Relaxed structures from a DFT study of the gas-phase protolysis TaBr4F + HF → TaBr3F2 + HBr

They can include metastable forms and fragments. Learned potentials proposed many of the starting structures.

A free molecule (4 Br, 1 F and 1 Ta atoms, singlet), relaxed in ωB97X-D3(BJ):
6
pbc="F F F"
Ta 0.038 -0.009 -0.054
Br -0.901 1.95 -1.108
Br -0.937 -2.178 -0.47
Br -1.366 0.316 1.938
Br 2.053 0.171 1.264
F 1.113 -0.249 -1.57

The reactants' complex (4 Br, 2 F, 1 H and 1 Ta atoms, singlet), relaxed in ωB97X-D3(BJ):
8
pbc="F F F"
Ta 0.455 -0.015 0.335
Br -0.644 -2.141 -0.446
Br -1.362 0.214 1.972
Br 2.163 -0.882 1.747
Br 0.862 2.385 0.411
F 1.361 -0.077 -1.297
F -1.249 0.685 -1.245
H -1.585 -0.17 -1.477
